DFT results

| compound | symmetry | functional | result |
|---|---|---|---|
| Sr3Al2O5Cl2 | P212121 | r²SCAN | density-of-states mass of conduction electrons 0.41 m_e; electron effective density of states (Nc) at 300 K 6.6e+18 per cm³; energy of the next conduction band above the lowest one 1.05 eV; hole effective mass mp* 17 m_e; m*_DOS,h 12 m_e; hole effective density of states (Nv) at 300 K 1.1e+21 per cm³ |
| Rb₂GeCl₂F₄ | C2/m | r²SCAN shifted to the HSE06 gap | long-wavelength limit of the optical refractive index n∞ 1.54; clamped-ion dielectric permittivity ε(∞) 2.37; optical constant n at 589 nm 1.55; long-wavelength refractive-index anisotropy 0.078; double refraction for 589 nm light 0.084; Vd 63 |
| V₉Mo | C2/m | r²SCAN | V/N 13.6 Å³/atom |
| Ba₃In₄Ge₄ | Immm | r²SCAN | 4s orbital population per Ge atom (occupied states) 1.6; occupied Ge 4s band center relative to the Fermi level -8.05 eV; 4p orbital population per Ge atom (occupied states) 3.2; occupied Ge 4p band center relative to the Fermi level -2.44 eV |
| Fe₂TaGe | Fm3̄m | r²SCAN | magnitude of ms(Fe) with SOC 1.59 μB |
| Y₆AsTe₃S₂ | C2/m | r²SCAN+rVV10 | plasma frequency 2.96 eV; rms Fermi velocity ⟨v_F²⟩^(1/2) 5.20 ×10⁵ m/s; electrical resistivity times electron MFP 30.6 ×10⁻¹⁶ Ω m²; lowest plasma frequency ωp 1.87 eV; largest intraband plasma frequency 3.44 eV; resistivity–mean free path product along the best axis 23.4 ×10⁻¹⁶ Ω m² |
| BaNiIO₆ | P312 | r²SCAN | density-of-states mass of conduction electrons 6.4 m_e; electron effective density of states (Nc) at 300 K 4.1e+20 per cm³; energy separation to the next conduction band of the same spin 2.18 eV; energy separation to the opposite-spin conduction band minimum 0.94 eV; hole effective mass mp* 5.5 m_e; m*_DOS,h 3.8 m_e |
| Sr₂HfTcO₆ | Fm3̄m | r²SCAN | 5d orbital population per Hf atom (occupied states) 1.9; centroid of the occupied Hf 5d PDOS (E_VBM = 0) -4.98 eV; 4d orbital population per Tc atom (occupied states) 4.8; centroid of the occupied Tc 4d PDOS (E_VBM = 0) -3.88 eV; 2p orbital population per O atom (occupied states) 5.1; centroid of the occupied O 2p PDOS (E_VBM = 0) -4.05 eV |